Computed values

B–Al pair (neutral atoms, isolated), lowest potential curve found, separated-atom asymptote set to zero
functional: scalar-relativistic Hartree-Fock
remark: not checked against measurements
interatomic potential at 0.3 Å: 751.0 eV
interatomic potential at 0.35 Å: 535.9 eV
interatomic potential at 0.4 Å: 387.4 eV
interatomic potential at 0.45 Å: 284.1 eV
interatomic potential at 0.5 Å: 211.6 eV
interatomic potential at 0.6 Å: 123.6 eV

SF6 adsorbed on bare CoSi2(111), ending in a Si-Co-Si trilayer, coverage 0.91 per nm², reacted: split into SF3 (on Co) and 3 × F (on Si), 3 S-F bonds opened
functional: vdW-DF2
remark: not checked against measurements; other products may be lower
ΔE$_{ads}$, reactive, from the gas phase (exothermic < 0): -5.67 eV

Br⁻ formation from gaseous SO$_{2}$Br by electron-induced ion-pair dissociation, leaving SO$_{2}$⁺
functional: PBE0-D3(BJ)//ωB97X-D3(BJ)
remark: not checked against measurements
thermodynamic threshold energy at 0 K: 9.27 eV

amorphous In-Ga-O with In:Ga = 2:1, O atom (bonded to 3 In and 1 Ga at 1.94 to 2.51 Å), sample 1, generated by quenching, no defect introduced
functional: HSE06 on r²SCAN geometries
remark: such values missed their lab check; a learned potential made the glass
¹⁷O NMR quadrupolar coupling parameter C_Q: -2.87 MHz

gas-phase SiH$_{2}$Cl$_{2}$ activation by Pt(CH$_{3}$)$_{2}$ through oxidative addition to yield Pt(SiH$_{2}$Cl)(CH$_{3}$)$_{2}$Cl
functional: ωB97M-V//ωB97X-D3(BJ)
Eckart tunnelling correction κ for the highest-energy TS at 100 °C: 1
Eckart tunnelling correction κ for the highest-energy TS at 200 °C: 1
Eckart tunnelling correction κ for the highest-energy TS at 300 °C: 1
Eckart tunnelling correction κ for the highest-energy TS at 400 °C: 1

amorphous In-Zn-O with In:Zn = 5:1, O atom (bonded to 3 In at 2.04 to 2.10 Å), sample 1, generated by quenching, no defect introduced
functional: r²SCAN with semicore states
remark: such values missed their lab check; a learned potential made the glass
¹⁷O NMR quadrupolar coupling parameter C_Q: 5.02 MHz

surface-fluorinated ($\bar{1}$11)-oriented monoclinic HfO$_{2}$ (fluorine areal density 18.3 nm⁻²), C atom (bonded to H and 2 C; one of 3 alike) of intact adsorbed pyridine, surface coverage 0.76 nm⁻²
functional: PBEsol ΔSCF on r²SCAN+rVV10 geometries
remark: its lab check passed, but had no case like this; the surface is metastable, as it has a lower form; a bond of the surface opens
binding energy E$_{b}$ of the carbon 1s level with respect to the vacuum level of the surface without adsorbates (calibrated to one measured line): 291.43 eV

Si(110) with adsorbed H covering the rest of the surface, gain peak (mostly the Si-H stretch of SiH2 bonded to C and Si) in the infrared difference spectrum (after less before, reacting groups only, field normal to the surface, 20 cm-1 line width) of the step SiH3CH3(g) → SiH2CH3* + H* (at two bonded surface atoms (bare Si and bare Si)), in-plane cell area of 1.3 nm²
functional: r²SCAN+rVV10
remark: the product may have lower forms
harmonic wavenumber: 2188 cm-1

interstitial Ir in amorphous HfO$_{2}$, net charge 0, mean of the cells
functional: DD-PBE0 on r²SCAN geometries
remark: not checked against measurements; a learned potential made the glass; a lower path may be missing
migration barrier over 10 Å from the lowest-energy site: 3.11 eV

SiBrCl* decomposition to SiCl* + Br* on the Si termination of C49-TiSi$_{2}$(021) in the a < c < b cell setting
functional: optB88-vdW//rev-vdW-DF2
remark: the same calculation in rev-vdW-DF2 missed its lab check; the surface itself rearranges; no saddle, as the path falls straight to the products
ΔE$_{max}$ of the proposed path vs. adsorbed reactant: 0.10 eV

solid Zn(C9H16NO)2 (C9H16NO has SMILES CCCCN=C(C)C=C(C)[O-]), P$\bar{1}$ molecular crystal with 2 formula units in the primitive unit cell
functional: rev-vdW-DF2
average zinc–oxygen bond length: 1.975 Å
average zinc–nitrogen bond length: 1.984 Å
smallest intermolecular C–H separation: 2.65 Å
shortest H···H contact between neighboring molecules: 2.17 Å
smallest intermolecular O–H separation: 2.51 Å
smallest intermolecular Zn–C separation: 3.84 Å

amorphous multicomponent oxide with In, Ga and Zn cations in a mole ratio of 1:3:6, Zn atom (neighbours O at 1.89, 1.91, 2.12 and 2.15 Å; H at 1.71 Å; nearest metal Ga at 2.85 Å; 1.71 Å from the defect) at interstitial H (charge 0; as H on metal; nearest metals Zn at 1.7 Å, Zn at 1.7 Å, Ga at 2.5 Å, Zn at 2.9 Å and In at 3.4 Å)
functional: LAK on r²SCAN geometries
remark: a learned potential made the glass; the structure isn't a minimum in HSE06; this form is never the stable one in HSE06
s-orbital spin population in the atom's PAW sphere: -0.012 electrons
p-orbital spin population in the atom's PAW sphere: 0.003 electrons
d spin density integrated over the atom's PAW sphere: 0.088 electrons